monoclinic RaAmF5 (C2/c); r2SCAN meta-GGA; nearest neighbours (Am–F) 2.35 Å; nearest neighbours (Ra–F) 2.77 Å
orthorhombic W2Mo3Si3 (Ibam); r2SCAN meta-GGA; nearest neighbours (Mo–Mo) 2.45 Å; nearest neighbours (Si–Si) 2.45 Å; nearest neighbours (Mo–Si) 2.52 Å; nearest neighbours (W–Si) 2.54 Å
trigonal KHgUCl6 (P-31c); r²SCAN+rVV10; nearest neighbours (U–Cl) 2.54 Å; nearest neighbours (K–Cl) 3.20 Å; nearest neighbours (Hg–Cl) 3.31 Å
monoclinic Li5USe5 (C2/m); r2SCAN meta-GGA; nearest neighbours (Li–Se) 2.55 Å; nearest neighbours (U–Se) 2.72 Å
monoclinic K2BaPuO4 (P2/m); r2SCAN meta-GGA; nearest neighbours (Pu–O) 2.15 Å; nearest neighbours (Ba–O) 2.63 Å; nearest neighbours (K–O) 2.73 Å
monoclinic Na6W6O19(SeO3)2 (C2); r2SCAN meta-GGA; nearest neighbours (Se–O) 1.68 Å; nearest neighbours (W–O) 1.72 Å; nearest neighbours (Na–O) 2.23 Å
orthorhombic La3Cu4P4 (Immm); r2SCAN meta-GGA; nearest neighbours (Cu–P) 2.31 Å; nearest neighbours (La–Cu) 3.09 Å; nearest neighbours (La–P) 3.12 Å
monoclinic LiPaU2S4 (P2/m); r2SCAN meta-GGA; nearest neighbours (Li–S) 2.69 Å; nearest neighbours (Pa–S) 2.75 Å; nearest neighbours (U–S) 2.78 Å
monoclinic Sr13Al6Ge8O (C2/m); r2SCAN meta-GGA; nearest neighbours (Sr–O) 2.42 Å; nearest neighbours (Al–Ge) 2.50 Å; nearest neighbours (Sr–Ge) 3.24 Å; nearest neighbours (Sr–Al) 3.29 Å
triclinic C13H16Ru (P-1); r²SCAN+rVV10; nearest neighbours (C–H) 1.08 Å; nearest neighbours (C–C) 1.41 Å; nearest neighbours (Ru–C) 2.12 Å
orthorhombic K2TlAgBr5 (Cmc2_1); r²SCAN+rVV10; nearest neighbours (Ag–Br) 2.61 Å; nearest neighbours (Tl–Br) 2.95 Å; nearest neighbours (K–Br) 3.23 Å
tetragonal EuNi2GeSi (I4mm); r2SCAN meta-GGA; nearest neighbours (Ni–Si) 2.29 Å; nearest neighbours (Ni–Ge) 2.37 Å; nearest neighbours (Eu–Ge) 3.14 Å
monoclinic BaPd3Zn9 (C2/m); r2SCAN meta-GGA; nearest neighbours (Zn–Zn) 2.59 Å; nearest neighbours (Pd–Zn) 2.62 Å; nearest neighbours (Ba–Zn) 3.25 Å
PdAu4Bi10 (R-3m); r²SCAN+rVV10; nearest neighbours (Pd–Bi) 2.87 Å; nearest neighbours (Au–Bi) 2.99 Å
monoclinic Sc6P5 (C2/m); r2SCAN meta-GGA; nearest neighbours (Sc–P) 2.57 Å
cubic Na5(CN2)3 (Im-3m); r2SCAN meta-GGA; nearest neighbours (C–N) 1.23 Å; nearest neighbours (Na–N) 2.35 Å